crystal & space group & case & functional & emission width at 300 K (electron capture at charge +1) [eV] \\
\hline
trigonal MgZnSe2 & P3m1 & selenium interstitial (Se(i)) & r2SCAN+rVV10 with HSE06 band edges & 0.32 \\